Q: What does r2SCAN give for Y2Ni5Zn5 [Pmmm]?
A: The reflectivity for light of wavelength 450 nm is 57 %, the reflectivity for light of wavelength 550 nm is 58 %, the reflectivity for light of wavelength 633 nm is 60 % and the reflectivity for light of wavelength 650 nm is 60 %.

Q: What does r2SCAN give for monoclinic Sr2Pd6As [C2/m]?
A: The reflectivity for light of wavelength 450 nm is 46 %, the reflectivity for light of wavelength 550 nm is 48 %, the reflectivity for light of wavelength 633 nm is 52 % and the reflectivity for light of wavelength 650 nm is 53 %.

Q: What does r2SCAN give for orthorhombic Y3PdCu2 [Cmmm]?
A: The reflectivity for light of wavelength 450 nm is 31 %, the reflectivity for light of wavelength 550 nm is 44 %, the reflectivity for light of wavelength 633 nm is 50 % and the reflectivity for light of wavelength 650 nm is 52 %.

Q: What does r2SCAN+rVV10 give for rhombohedral PaHICl [R3m]?
A: The reflectivity for light of wavelength 450 nm is 14 %, the reflectivity for light of wavelength 550 nm is 11 %, the reflectivity for light of wavelength 633 nm is 10 % and the reflectivity for light of wavelength 650 nm is 10 %.

Q: What does r2SCAN give for cubic FeCoAlGe [F-43m]?
A: The reflectivity for light of wavelength 450 nm is 45 %, the reflectivity for light of wavelength 550 nm is 49 %, the reflectivity for light of wavelength 633 nm is 54 % and the reflectivity for light of wavelength 650 nm is 54 %.

Task: estimate the r2SCAN+rVV10 result for tetragonal La4ZrP5 [I4].
Answer: reflectivity for light of wavelength 450 nm 37 %, reflectivity for light of wavelength 550 nm 36 %, reflectivity for light of wavelength 633 nm 37 % and reflectivity for light of wavelength 650 nm 37 %

Q: What does r2SCAN give for orthorhombic CaY2Al [Immm]?
A: The reflectivity for light of wavelength 450 nm is 55 %, the reflectivity for light of wavelength 550 nm is 48 %, the reflectivity for light of wavelength 633 nm is 50 % and the reflectivity for light of wavelength 650 nm is 50 %.

Task: estimate the r2SCAN result for rhombohedral CaMg2Au2Al2 [R-3m].
Answer: reflectivity for light of wavelength 450 nm 47 %, reflectivity for light of wavelength 550 nm 38 %, reflectivity for light of wavelength 633 nm 61 % and reflectivity for light of wavelength 650 nm 63 %

Q: What does r2SCAN give for orthorhombic Mg6PtCu5 [Cmmm]?
A: The reflectivity for light of wavelength 450 nm is 75 %, the reflectivity for light of wavelength 550 nm is 78 %, the reflectivity for light of wavelength 633 nm is 78 % and the reflectivity for light of wavelength 650 nm is 77 %.

Q: What does r2SCAN give for orthorhombic Sc3CuN [Imma]?
A: The reflectivity for light of wavelength 450 nm is 39 %, the reflectivity for light of wavelength 550 nm is 41 %, the reflectivity for light of wavelength 633 nm is 41 % and the reflectivity for light of wavelength 650 nm is 41 %.

Q: What does r2SCAN give for tetragonal HfRuPtGa [I-4m2]?
A: The reflectivity for light of wavelength 450 nm is 48 %, the reflectivity for light of wavelength 550 nm is 47 %, the reflectivity for light of wavelength 633 nm is 50 % and the reflectivity for light of wavelength 650 nm is 51 %.

Q: What does r2SCAN give for hexagonal Sc4SiC2Bi [P-6m2]?
A: The reflectivity for light of wavelength 450 nm is 46 %, the reflectivity for light of wavelength 550 nm is 50 %, the reflectivity for light of wavelength 633 nm is 53 % and the reflectivity for light of wavelength 650 nm is 54 %.

Task: estimate the r2SCAN result for hexagonal SrNi9P5 [P63/mmc].
Answer: reflectivity for light of wavelength 450 nm 46 %, reflectivity for light of wavelength 550 nm 51 %, reflectivity for light of wavelength 633 nm 52 % and reflectivity for light of wavelength 650 nm 52 %

Task: estimate the r2SCAN+rVV10 result for monoclinic YAgCuTe3 [P21/m].
Answer: reflectivity for light of wavelength 450 nm 34 %, reflectivity for light of wavelength 550 nm 31 %, reflectivity for light of wavelength 633 nm 31 % and reflectivity for light of wavelength 650 nm 31 %

Task: estimate the r2SCAN result for orthorhombic YNi4Pt [Cmmm].
Answer: reflectivity for light of wavelength 450 nm 58 %, reflectivity for light of wavelength 550 nm 60 %, reflectivity for light of wavelength 633 nm 62 % and reflectivity for light of wavelength 650 nm 63 %

Q: What does r2SCAN give for tetragonal Sr2Au3InGe4 [P-4m2]?
A: The reflectivity for light of wavelength 450 nm is 50 %, the reflectivity for light of wavelength 550 nm is 52 %, the reflectivity for light of wavelength 633 nm is 52 % and the reflectivity for light of wavelength 650 nm is 52 %.